We ran DD-PBE0 on HSE06 geometries on the complex formed by a lithium substitutional on gallium and an oxygen substitutional on nitrogen in wurtzite GaN (P6₃mc, No. 186) (charge 0, spin 1/2, about Cs symmetry, nucleus: Ga with 4 N at 1.92 to 1.96 Å, 1.94 Å from the atom with the most spin, mean of 2 alike) (remark: the isotropic part lacks core polarization) and found that its gallium-69 contact hyperfine constant is -88.7 MHz and its b(⁶⁹Ga) (axial hf term, A∥ = a + 2b) is 0.82 MHz.